| Compound | Symmetry | Method | Surface energy [J/m²] |
|---|---|---|---|
| Mn6Fe2NbN9(101) surface | C2/m, no. 12 | DFT (r2SCAN) | 0.9 |